Simulation summary

one Mg adatom at the A step of Ag(111), the step with a square microfacet was studied in transition-state theory on r²SCAN+rVV10 (remark: this method missed its lab check on barriers), where its downhill hop rate across the step edge, per path, 25 °C equals 7.1e+06 s⁻¹, its downhill hop rate across the step edge, per path, 100 °C equals 9.5e+07 s⁻¹, its downhill hop rate across the step edge, per path, 250 °C equals 1.8e+09 s⁻¹ and its downhill hop rate across the step edge, per path, 400 °C equals 9.4e+09 s⁻¹.